DFT results

Be4Ti2N5 (beryllium titanium nitride) [R-3m] by DFT-r2SCAN → net moment 0.0 μB per atom
BeSiO2F2 [P-42_1m] by rev-vdW-DF2 → net moment 0.0 μB per atom
NaMn3Te4 [R-3m] by DFT-r2SCAN (remark: the magnetic order is undecided) → net moment 0.0 μB per atom
UNBr [P4/nmm] by DFT-r2SCAN (remark: the magnetic order is undecided) → net moment 0.7 μB per atom
(Br2)(Cl2)(ICl3) [P1] by HSE06+D3 → net moment 0.0 μB per atom
TeO3 [R-3] by DFT-PBE → net moment 0.0 μB per atom
Ac2NiO4 (actinium nickel oxide) [I4/mmm] by r2SCAN+U → net moment 0.0 μB per atom
C3Se2Cl4 [P21/m] by r2SCAN+rVV10 → net moment 0.0 μB per atom
Mn4Ni4H [I4/mmm] by DFT-r2SCAN → net moment 2.1 μB per atom
Sr3Ca3P4 (strontium calcium phosphide) [R32] by LAK → net moment 0.0 μB per atom
LiBaI3 (lithium barium iodide) [Imma] by r2SCAN+rVV10 → net moment 0.0 μB per atom
Sc2BC2 [I4/mmm] by DFT-r2SCAN → net moment 0.0 μB per atom
IrS2 (iridium sulfide) [C2/m] by DFT-r2SCAN → net moment 0.0 μB per atom
Sr3InAs3 (strontium indium arsenide) [Pnma] by r2SCAN+rVV10 → net moment 0.0 μB per atom
Ac2NiCoO6 [P4/mmm] by r2SCAN+U → net moment 0.3 μB per atom
La3NdFe4O12 (lanthanum neodymium iron oxide) [Pm] by r2SCAN+U (remark: 4f moments left out) → net moment 0.0 μB per atom
SrLa2Nb2O9 (strontium lanthanum niobium oxide) [R32] by DFT-r2SCAN → net moment 0.0 μB per atom
B2 PdAl [Pm-3m] by DFT-PBE → net moment 0.0 μB per atom
CuW3Se6 (copper tungsten selenide) [Cmc2_1] by DFT-r2SCAN → net moment 0.0 μB per atom
Y6WO12 (yttrium tungsten oxide) [R-3] by DFT-r2SCAN → net moment 0.0 μB per atom
Cr3Si-type Mo3Pt by DFT-r2SCAN → net moment 0.0 μB per atom
Rb3AlF6 (rubidium aluminum fluoride) [Fm-3m] by DFT-PBE → net moment 0.0 μB per atom
TmCuSi [P63/mmc] by DFT-PBE (remark: 4f moments left out) → net moment 0.0 μB per atom [measured: saturation moment per atom = 2.03 μB (Ni2In type)]
LaCuI (lanthanum copper iodide) [P-3m1] by DFT-PBE → net moment 0.0 μB per atom
Hf2Ti3Si3 (hafnium titanium silicide) [P6_3/mcm] by DFT-r2SCAN → net moment 0.0 μB per atom
FeNpO4 [P2/c] by DFT-r2SCAN → net moment 0.0 μB per atom
Rb2NaLaSb2 (rubidium sodium lanthanum antimonide) [P-4m2] by DFT-r2SCAN → net moment 0.0 μB per atom
Cs3K2NaSb2 (cesium potassium sodium antimonide) [P2/m] by DFT-PBE → net moment 0.0 μB per atom
ScTiSb (scandium titanium antimonide) [I4/mmm] by DFT-PBE → net moment 0.0 μB per atom
Li2YSi2 (lithium yttrium silicide) [P4/mmm] by DFT-PBE → net moment 0.0 μB per atom
Mn2Fe4As3 (manganese iron arsenide) [Amm2] by DFT-PBE → net moment 1.3 μB per atom
ZnBr6 (zinc bromide) [I4_1/a] by DFT-PBE → net moment 0.0 μB per atom